Calculated properties

## β-carborundum, iron-on-silicon substitution, 3C polytype, charge +2, spin 1, about Td symmetry, nucleus: C with 1 Fe at 1.91 Å and 3 Si at 1.92 Å, 1.91 Å from the atom with the most spin, mean of 4 alike
HSE results
remark: may be spin-contaminated
isotropic HFCC for ¹³C: -12.5 MHz
¹³C anisotropic hyperfine parameter b (A∥ = a + 2b): -6.29 MHz
net spin within the atom's Voronoi cell: -0.153 electrons
s-orbital spin population in the atom's PAW sphere: -0.007 electrons
spin-up minus spin-down p occupation in the atom's PAW sphere: -0.099 electrons